{"formula": "CdHg4Se3Te2", "sg": "No. 8", "case": "neutral Te-site vacancy (V_Te) (next to 2 Cd and 2 Hg), 30-atom host supercell", "xc": "sX-LDA", "theoretical maximum bandgap in the neighbourhood of the Fermi energy [eV]": 0.729, "theoretical highest occupied to lowest unoccupied eigenvalue gap [eV]": 0.729}
{"formula": "O4SbSc", "sg": "No. 109", "case": "neutral Sb-site vacancy (V_Sb), 24-atom host supercell", "xc": "HSE06", "remark": "doubtful", "theoretical maximum bandgap in the neighbourhood of the Fermi energy [eV]": 1.582}
{"formula": "Ge2S2Te", "sg": "No. 9", "case": "neutral Ge-site vacancy (V_Ge) (4-fold site), 30-atom host supercell", "xc": "DD-RSH-CAM", "theoretical maximum bandgap in the neighbourhood of the Fermi energy [eV]": 2.130, "theoretical highest occupied to lowest unoccupied eigenvalue gap [eV]": 2.130}
{"formula": "ordered CdS0.25Te0.75", "sg": "No. 31", "xc": "HSE06", "theoretical maximum bandgap in the neighbourhood of the Fermi energy [eV]": 1.598, "theoretical highest occupied to lowest unoccupied eigenvalue gap [eV]": 1.598}
{"formula": "beryllium diphosphide", "sg": "No. 14", "case": "neutral Be on the P site (Be_P) (site 2 of 4), 24-atom host supercell", "xc": "HSE06", "remark": "doubtful: a hybrid seldom loses a moment, so this one has probably kept a false state from its start", "theoretical maximum bandgap in the neighbourhood of the Fermi energy [eV]": 0.280, "theoretical highest occupied to lowest unoccupied eigenvalue gap [eV]": 0.000, "total spin magnetic moment of the cell [μ_B]": 0.000, "highest spin magnetic moment among all atomic sites [μ_B]": 0.000}
{"formula": "HfSe3TeZr", "sg": "No. 6", "case": "neutral Se on the Te site (Se_Te) (next to 1 Hf and 2 Zr), 24-atom host supercell", "xc": "HSE06+D3(BJ)", "theoretical maximum bandgap in the neighbourhood of the Fermi energy [eV]": 0.357, "theoretical highest occupied to lowest unoccupied eigenvalue gap [eV]": 0.357}
{"formula": "F6GaK2Li", "sg": "No. 225", "xc": "HISS", "theoretical maximum bandgap in the neighbourhood of the Fermi energy [eV]": 10.19, "theoretical highest occupied to lowest unoccupied eigenvalue gap [eV]": 10.19}
{"formula": "Ba2LaTaO6", "sg": "C2/m", "case": "Rb substituting for Ba, 12.5% Rb", "xc": "HSE06", "theoretical maximum bandgap in the neighbourhood of the Fermi energy [eV]": 4.900, "theoretical highest occupied to lowest unoccupied eigenvalue gap [eV]": 0.117, "total spin magnetic moment of the cell [μ_B]": 1, "highest spin magnetic moment among all atomic sites [μ_B]": 0.153}